First-principles data

Compound; Space group; System; Functional; Remark; Result
BaLaHOF2; P21/m; -; r2SCAN+rVV10; -; net spin moment 0.00 Bohr magnetons per atom
CaYPt4Si4; P4mm; -; DFT-r2SCAN; -; E_f -1.09 eV/atom
CaTiTeO6; Pna21; -; DFT-r2SCAN; -; net spin moment 0.00 Bohr magnetons per atom
CuZn2AlS4; Pc; -; DFT-r2SCAN; -; "calculated density 3.82 g/cc; decomposition energy (negative if stable) 6 meV per atom; cohesive energy 3.75 eV/atom"
PbZn26Te27; F-43m; (110) surface; r2SCAN+rVV10; -; E_surf 0.38 J m-2
Ni17Rh2O20; P-1; -; r2SCAN+U; -; calculated density 6.86 g/cc
CoRu3As8; P2/m; interstitial H; DFT-r2SCAN; in a cell of 24 atoms; "Eb of one added H atom -0.97 eV; relaxation volume Ω_rel of an interstitial hydrogen atom 4.1 Å3"
TaW2Pd; P4/nmm; -; DFT-r2SCAN; -; net spin moment 0.00 Bohr magnetons per atom
Na5Ta12N20; C2/m; -; DFT-r2SCAN; -; E_f -1.11 eV/atom
ZnBe3Se4; C2; -; r2SCAN+rVV10; -; bulk modulus B0 78 GPa
Zr32BC24N7; P4/mmm; -; DFT-PBEsol; -; "shear elastic modulus 179 GPa; modulus of elasticity in tension 430 GPa"
LN-type ZnSnO3; -; (11-26) surface; DFT-r2SCAN; may be polar; E_surf 1.64 J m-2
LaYI3Br3; R3; -; DFT-HSE06; -; computed band gap Eg 4.45 eV
NaYMgGe2Se6; P312; -; r2SCAN+rVV10; -; "shear elastic modulus 16 GPa; modulus of elasticity in tension 41 GPa"
EuAl3; P63/mmc; (20-21) surface; DFT-r2SCAN; -; E_surf 1.02 J m-2
ZnSe2O5; Pbcn; -; DFT-r2SCAN; -; bulk modulus B0 70 GPa
Ba3O(CO4); I4/mcm; -; DFT-r2SCAN; -; net spin moment 0.00 Bohr magnetons per atom
RbBiO3; R-3; -; r2SCAN+rVV10; -; net spin moment 0.00 Bohr magnetons per atom
NiSc2S3; C2/c; -; DFT-r2SCAN; -; V/N 18.7 Å³ per atom
ordered Cd0.5Zn0.5O; P3m1; neutral O vacancy (VO); DFT-r2SCAN; -; change in net magnetic moment per vacancy 0.00 Bohr magnetons
KZr3N4; R-3m; -; r2SCAN+rVV10; -; net spin moment 0.00 Bohr magnetons per atom
Pb2Mn5O12; P-1; -; r2SCAN+rVV10; -; "exfoliation energy 30.5 meV/Å^2; exfoliation energy without dispersion correction 15.1 meV/Å^2"
TiNb3Al8; P4/mmm; -; DFT-r2SCAN; the magnetic order is undecided; net spin moment 0.02 Bohr magnetons per atom
BeAl2O4; Pnma; (010) surface; r2SCAN+U; -; E_surf 2.63 J m-2
NaLiCaI4; P2/m; -; DFT-HSE06; -; computed band gap Eg 4.86 eV
Bi3Ta4SbO16; P2/c; (100) surface, slab: large; the study of adsorption in HSE06+D4 (starting from r2SCAN's structures); -; E_ads of OH (HSE06+D4) 1.75 eV
Ca9In3O2; C2/m; -; DFT-r2SCAN; -; "maximum atomic magnetic moment μ_max 0.11 Bohr magnetons; saturation magnetization 0.02 T; spin polarization ratio at the Fermi energy (absolute value) 2 %"
RaPdSi; P213; (100) surface; DFT-r2SCAN; -; work function 2.75 eV
CaSc4O6; C2/m; (001) surface; DFT-r2SCAN; -; work function 2.65 eV
BaIr4Al5; P4/nmm; -; r2SCAN+rVV10; -; "calculated density 9.19 g/cc; decomposition energy (negative if stable) 97 meV per atom; cohesive energy 5.91 eV/atom; total density of states (TDOS) at EF 0.28 per eV per atom"
OsSbS; Fdd2; spin-paired calculation; r2SCAN+rVV10; -; V/N 18.5 Å³ per atom
Zr8Pb5C6; P-6m2; -; DFT-r2SCAN; -; "calculated density 8.70 g/cc; decomposition energy (negative if stable) 16 meV per atom; cohesive energy 6.29 eV/atom; total density of states (TDOS) at EF 0.28 per eV per atom"